crystal, symmetry, functional, elastic constant C11 [GPa], elastic constant C12 [GPa], elastic constant C13 [GPa], elastic constant C22 [GPa], elastic constant C23 [GPa], elastic constant C33 [GPa]
LiBr7, #2, r2SCAN+rVV10, 37.2, 1.8, 9.6, 21.0, 4.2, 33.5